Calculated properties

With r2SCAN+rVV10//rev-vdW-DF2, we obtain for CH3OH adsorbed on the MeCp-precovered Rh(211) surface (1.7 MeCp/nm²) (1.78 nm² cell) (remark: the same calculation in rev-vdW-DF2 missed its lab check on clean surfaces; the layer has a lower arrangement that the search missed; the slab's lower magnetic state isn't used) an adsorption energy E_ads (negative = bound) of -0.95 eV.
Calculations on an O atom (bonded to 2 Zr at 1.98 to 2.03 Å with an angle of 139°; 5.3 Å from the defect's centre; 5.2 Å into the amorphous ZrO2 from the other interface) at an O vacancy (charge +1; spin moment 1 μB; 1.8 Å into the amorphous ZrO2 from the interface) in a stack of amorphous ZrO2 on amorphous Al2O3 with HSE06 (remark: one small model of the interface) yield a q_O (IAO, ground state) of -0.77 e.
With r2SCAN with half a core hole, we obtain for an O atom (neighbours Zn at 1.88 Å (which has 4 O), Ga at 1.89 Å (5 O), Zn at 1.99 Å (4 O), Ga at 2.15 Å (5 O)) in amorphous 1:4:1 indium-gallium-zinc oxide (defect-free, quenched sample 7, 1 eV broadening, energy scale calibrated to ZnO's measured peak) (remark: not checked against measurements; a learned potential made the glass) a maximum cross-section σ_max of the 1st of 4 O K-edge absorption peaks of 0.84 Mb, a cross section at the 2nd of 4 maxima in the O K-edge NEXAFS of 1.29 Mb, an O K-edge XANES peak cross-section (peak 3 of 4) of 0.70 Mb and a maximum cross-section of the 4th of 4 peaks in the O K-edge absorption spectrum of 0.46 Mb.
With r2SCAN+rVV10, we obtain for the reaction WF6 → WF5* + F* (dissociative adsorption) on clean Nb(110) (1.23 nm² cell) (remark: other bonds change too) a ZPE(product) − ZPE(separated reactants) of -0.02 eV.
Calculations on the reaction Ru(MeCp)2* → Ru(MeCp)* + (MeCp)* on Ru(0001) precovered with 7.5 CO per nm² (1.59 nm² cell) with harmonic transition-state theory on optB88-vdW//rev-vdW-DF2 (remark: the same calculation in rev-vdW-DF2 missed its lab check on clean surfaces' barriers; may be too fast, as any rise to the separated fragments isn't counted) yield a log10 of the forward rate coefficient in s⁻¹ at 200 °C of -1.6, a log10 of the forward rate coefficient in s⁻¹ at 300 °C of 0.9 and a log10 of the forward rate coefficient in s⁻¹ at 400 °C of 2.6.
Calculations on the aqueous oxidation of the Si-H bond of Si-H on the dimer of a nine-atom cage cut from Si(100) and capped with H (a cluster model of silicon) by ClO⁻ (3 further explicit waters, etchant at 1 mol/L, an alternative to the lowest path found, one-step oxidation) with ωB97M-V/C-PCM//B3LYP-D4 (remark: this method missed its lab check; only the oxidant's O transfer was searched, and its Cl transfer may be much faster) yield a ΔG‡(25 °C, largest rise from reactants or any earlier minimum) of 88.2 kJ/mol.
With HSE06, we obtain for a P-for-C substitution complexed with a F-for-C substitution in 4H-SiC (4H polytype, charge +1, spin 1/2, on the quasi-cubic site of C and the quasi-cubic site of C, about C1 symmetry, nucleus: Si with 3 C at 1.86 to 1.88 Å, with the most spin) (remark: the isotropic part lacks core polarization) a ²⁹Si a_iso of -384 MHz and an axial spin-dipolar term b of the ²⁹Si A-tensor (A∥ = a_iso + 2b) of -55.0 MHz.
Calculations on one impact of a neutral 5 eV H atom on clean Si0.5Ge0.5(100)-p(2×2) surface with buckled dimers (incident along the normal, on a line that passes 0.80 Å from Ge at the top and 1.81 Å from Ge 1.5 Å below the top, slab at 0 K) with r2SCAN molecular dynamics (remark: one trajectory, not a mean) yield a maximum depth d_max of H below the topmost host atom (negative above it) of -0.29 angstrom, a shortest distance reached between the projectile and any germanium atom of 1.04 angstrom, a shortest distance reached between the projectile and any silicon atom of 1.32 angstrom, a highest recoil energy among the slab's silicon atoms of 0.03 eV and a highest recoil energy among the slab's germanium atoms of 0.22 eV.
Calculations on an extra Ni atom in amorphous Si2N2O (charge 0, mean over cells) with r2SCAN (remark: a learned potential made the glass) yield a Ni Bader charge, transition-state configuration of migration of 0.23 e, a net spin moment at the transition state of migration of 0.0 μB, a shortest interatomic distance to Ni at the migration transition state of 1.94 angstrom and a glass strain energy at the top of the migration barrier of 0.87 eV.
Calculations on a Ni-for-Y substitution in Y3Al5O12 garnet with r2SCAN with HSE06 band edges (remark: this method missed its lab check on levels) yield a ZPL energy for electron capture by the 0 charge state of 4.44 eV, a relaxation energy E_rel (electron capture, initial charge 0) of 0.82 eV, an avg. phonon energy (e⁻ capture at q = 0) of 68 meV, a Huang–Rhys factor S (lower bound, electron capture, q = 0) of 12.0, a classical NMP barrier (e⁻ capture, initial charge state 0) of 4.02 eV and an emission linewidth at 300 K for electron capture by the 0 charge state of 0.60 eV.
With r2SCAN, we obtain for Y-doped Σ13 (431)[-111] symmetric tilt grain boundary in bcc Mo (substituting for Mo 1.7 Å from the boundary plane, one solute atom per 1.01 nm²) (remark: this method missed its lab check) a segregation energy relative to a substitutional site in bulk Mo (negative = favorable segregation) of -0.45 eV.
With HSE06, we obtain for an interstitial H atom complexed with a Si-for-Hf substitution in monoclinic HfO2 (net spin 1 μB at charge 0 and 0 μB at charge -1) (remark: one charge is never the lowest (negative U); the host also self-traps holes; such energies were too low in their lab check) a vertical luminescence energy for valence-band hole capture, initial defect charge -1 of 0.22 eV and a vertical photoionization energy for hole emission from charge state 0 of 5.11 eV.
With PBEsol, we obtain for an α-In2Se3-type single layer of GaInS2Se whose five atomic planes run S, Ga, Se, In, S from the bottom up (the polar form is the one with its fourfold metal below, in a form with sixfold metals and the middle anion centred (AbCaB), on the polar form's lattice) (remark: not checked against measurements) a ΔE relative to the polar phase of 255.08 meV per 5-atom cell.
Calculations on an unsupported 8-cation-layer (101) slab cleaved from ferroelectric o-ZrO2 (Pca21) (polar axis c, with 1 × (3 O replaced by 2 N) on each face per 37 Å² cell, faces named by its polarization as cut) with HSE06 on r2SCAN+rVV10 geometries (remark: not checked against measurements; the film left that phase as it relaxed, and what it became depends on the search; the k-mesh can miss a band edge) yield a χ (P⁺ surface) of 1.12 eV, an electron affinity χ of the negatively poled surface of 1.11 eV and a calculated band gap E_g (counting any surface states) of 4.7 eV.
Calculations on W replacing Mo at the coincidence heterointerface of the tetragonal polymorph of MoSi2, (110) face, and the Ti-terminated (111) face of TiN (one solute atom per 0.71 nm², matched at 4:9 surface cells, rotated by 0.1°, TiN strained by 0.9% and 0.6%) with r2SCAN (remark: not checked against measurements; an idealized interface, with no sites tried inside the TiN) yield a minimum segregation energy over all sites, relative to a substitutional site in bulk MoSi2 (negative if bound) of -0.05 eV.
With r2SCAN on r2SCAN+rVV10 geometries, we obtain for a surface W atom (bonded to 10 W, and to 2 Cl of the adsorbate; 0.1 Å above the adsorbate-free surface's top heavy atom) beside reacted SnCl4 (split into Sn (on W) and 4 × Cl (on W)) on clean W(110) (coverage 0.88 per nm²) (remark: other products may be lower) an initial-state Bader charge of W (no core hole) of 0.24 e and a q_Bader(W) with the core hole (hole charge included) of -0.29 e.
With HSE06, we obtain for a La-for-Al substitution complexed with a C-for-O substitution in corundum (Al2O3) (charge +1, spin 1/2, about C1 symmetry, nucleus: Al with 5 O at 1.83 to 1.98 Å and 1 C at 2.26 Å, 2.26 Å from the atom with the most spin) (remark: this charge is never the stable one; the isotropic part lacks core polarization) a ²⁷Al isotropic hyperfine coupling constant of 68.6 MHz and a ²⁷Al anisotropic hyperfine constant b (A∥ = a + 2b) of 8.15 MHz.
With HSE06 on r2SCAN geometries, we obtain for an O atom (of a hydroxyl; neighbours In at 2.14 Å (which has 5 O), In at 2.19 Å (5 O), In at 2.34 Å (5 O); H at 1.020 Å; 1.02 Å from the defect) at interstitial H (charge -1; as a hydroxyl; nearest metals Ga at 2.5 Å, In at 2.5 Å, In at 2.7 Å, In at 2.7 Å and In at 2.8 Å) in amorphous indium gallium oxide with an atomic In:Ga ratio of 1:1 (remark: such values missed their lab check; a learned potential made the glass; it may ionize in a larger cell; metals trap two of the electrons, and in HSE06 such forms are almost never as stable as charge +1; includes a lasting rearrangement of the glass; the sign means little, as η is near 1) a ¹⁷O QCC (C_Q) of 3.10 MHz and an EFG asymmetry parameter η of 1.
With HISS, we obtain for Pb on Zn's site in wurtzite ZnO (P63mc) (net spin 0 μB at charge +2 and 1 μB at charge +1) (remark: such values missed their lab check) a vertical transition energy for radiative electron capture, initial charge state +2 of 0.82 eV, an E_abs for electron photoemission to the conduction band from q = +1 (vertical) of 2.88 eV, a vertical luminescence energy for valence-band hole capture, initial defect charge +1 of 0.59 eV and a vertical photoionization energy for hole emission from charge state +2 of 2.64 eV.
With LAK on r2SCAN geometries, we obtain for an O atom (bonded to 4 In; 2.95 Å from the defect) at an O vacancy holding two H (charge 0; as two H on metals; the missing O was bonded to 2 In and 2 Zn; nearest metals Zn at 2.0 Å, In at 2.1 Å, Zn at 2.5 Å, In at 2.7 Å and In at 3.4 Å) in amorphous indium zinc oxide with an atomic In:Zn ratio of 1:1 (remark: such values missed their lab check; a learned potential made the glass; the structure isn't a minimum in HSE06) a ¹⁷O QCC (C_Q) of -1.75 MHz.
Calculations on a lattice vacancy complexed with a lattice vacancy in diamond-cubic Ge (in its lowest form at each charge) with HSE06 (remark: the spin is unsure) yield a change in defect formation energy at -1.5% volumetric strain under hydrostatic deformation, charge state 0 of -200 meV, a change in defect formation energy at +1.5% volumetric strain under hydrostatic deformation, charge state 0 of 159 meV, an E_f(ε) − E_f(0) for charge state q = 0, biaxial strain ε = -2% in the (001) plane, most favorable orientation of -496 meV, an E_f(ε) − E_f(0) for charge state q = 0, biaxial strain ε = +2% in the (001) plane, most favorable orientation of 153 meV, a formation enthalpy change of the defect in charge state 0 with uniaxial loading along [110] to -1% strain, preferred orientation of -164 meV and a formation enthalpy change of the defect in charge state 0 with uniaxial loading along [110] to +1% strain, preferred orientation of 11 meV.
With RPBE//rev-vdW-DF2, we obtain for MoF5* dissociation to MoF4* + F* on the (110) face of Si-terminated Mo3Si carrying 5.9 CH3 per nm² (1.35 nm² cell) (remark: the layer rearranges into a higher form than its reference, and a lower one may exist; the surface itself rearranges; further bonds break past the saddle; the reactant is unbound in this method, so this means little) an E_a from the adsorbed reactant of 0.42 eV.
With transition-state theory with Eckart tunneling on ωB97M-V//ωB97X-D3(BJ), we obtain for the gas-phase protolysis Ti(N(CH3)2)2Cl2 + N2H4 → Ti(N(CH3)2)(NH2NH)Cl2 + HN(CH3)2 (remark: this method missed its lab check on rates) a log10 of the bimolecular rate constant in cm³/(molecule·s) at 100 °C (high-pressure limit) of -19.1, a log10 of the bimolecular rate constant in cm³/(molecule·s) at 200 °C (high-pressure limit) of -18.5, a log10 of the bimolecular rate constant in cm³/(molecule·s) at 300 °C (high-pressure limit) of -18.0 and a log10 of the bimolecular rate constant in cm³/(molecule·s) at 400 °C (high-pressure limit) of -17.6.
With harmonic transition-state theory on optB88-vdW//rev-vdW-DF2, we obtain for the reaction AlH2(Me-amd)* → AlH(Me-amd)* + H* on Al-terminated NiAl(100) (Me-amd: N,N'-dimethylacetamidinate) (remark: the same calculation in rev-vdW-DF2 missed its lab check on barriers) a log10 of the forward rate coefficient in s⁻¹ at 200 °C of 7.6, a log10 of the forward rate coefficient in s⁻¹ at 300 °C of 8.6, a log10 of the forward rate coefficient in s⁻¹ at 400 °C of 9.4, a log10 of the reverse rate constant in s⁻¹ at 300 °C, per site at unit coverages of 8.5 and a log10 of the reactive sticking probability at 300 °C of 0.0.
Calculations on an ordered monolayer of the alkyne C12H5F17 (R-C≡CH → RCC* + ½ H2, R = 1H,1H,2H,2H-perfluorodecyl) on clean Cu(100) (2.63 molecules per nm², 1 per cell) with rev-vdW-DF2 (remark: this kind of calculation missed its lab check; such changes were mostly too negative) yield a change in work function after coating (Δφ) of 0.16 eV.
Calculations on an ordered monolayer of the carboxylic acid C7H5F9O2 (R-COOH → RCOO* + ½ H2, R = 1H,1H,2H,2H-perfluorohexyl) on clean Ir(111) (3.14 molecules per nm², 2 per cell) with BEEF-vdW on rev-vdW-DF2 geometries (remark: not checked against measurements; a thicker slab probably binds a little more strongly) yield a ΔE_rxn per molecule (vs uncoated surface + gas, negative if favourable) of -0.91 eV.
Calculations on a surface O atom (bonded to Mo of the adsorbate; 3.4 Å above the adsorbate-free surface's top heavy atom) beside reacted MoF6 (split into F5MoO (with O from the slab, on In) and F (on In)) on bare bixbyite In2O3(111) (coverage 0.56 per nm²) with HSE06 ΔSCF on r2SCAN+rVV10 geometries (remark: its lab check passed, but had no case like this; other products may be lower; less sure, as electrons probably drifted into a level that the hole pulls down) yield an O 1s core ionization energy (relative to the vacuum level of the surface with no adsorbate, calibrated using one experimental peak) of 537.79 eV and a ΔBE(O 1s) vs. the substrate peak of 2.89 eV.
Calculations on an O atom (bonded to 2 In and 1 Ga; to 2 In, 1 Ga and 1 Zn without the defect; 3.67 Å from the defect) at interstitial H (charge +1; as a hydroxyl; nearest metals In at 2.4 Å, In at 2.6 Å, Ga at 3.0 Å, In at 3.1 Å and In at 3.3 Å) in amorphous 3:2:1 indium-gallium-zinc oxide with HSE06 on r2SCAN geometries (remark: such values missed their lab check; a learned potential made the glass) yield a ¹⁷O QCC (C_Q) of -4.69 MHz.
With r2SCAN+rVV10, we obtain for a single Ag adatom on Ta(110) under 1.5% of biaxial compression (remark: this method missed its lab check on metal adatoms) an energy change on adsorbing an isolated atom on the surface (negative if bound) of -3.488 eV.
With HSE06-D3(BJ)//r2SCAN+rVV10, we obtain for the etch step (*O)SiF2(CH3) + HCl(g) → *OH + SiClF2(CH3)(g) (HCl breaking the last Si-O back bond) on α-cristobalite SiO2(101) with 4.9 single silanols per nm² (1.63 nm² cell) (remark: r2SCAN+rVV10 missed its lab check on barriers) an energy barrier from the adsorbed reactants to the transition state of 1.27 eV, a transition-state energy relative to the separated reactants of 0.90 eV, a transition-state energy relative to the adsorbed products of 0.76 eV and a maximum energy increase from any state to any later state along the reaction path, counting desorption of 1.27 eV.
With HSE06 on r2SCAN geometries, we obtain for an In atom (bonded to 6 O; to 5 O without the defect; 2.53 Å from the defect) at interstitial H (charge -1; as a hydroxyl; nearest metals In at 2.5 Å, In at 2.7 Å, In at 2.8 Å, In at 3.2 Å and In at 3.3 Å) in amorphous 4:1:1 indium-gallium-zinc oxide (remark: such values missed their lab check, which had only other elements; a learned potential made the glass; metals trap two of the electrons, and in HSE06 such forms are almost never as stable as charge +1; includes a lasting rearrangement of the glass) a ¹¹⁵In C_Q of -194 MHz.
With r2SCAN on PBEsol geometries, we obtain for randomly placed Al vacancies in Al2La (Fd-3m, cubic) (5.9 per 100 lattice sites, or 9% of the Al sites) a density of states at the Fermi level of 0.51 states/(eV atom).